Calculated properties

Formula, Symmetry, Method, Remark, Enthalpy of formation [eV per atom]
CuAg2SnTe4, I-42m, WC, doubtful: it includes the strain energy of another functional's geometry, -0.04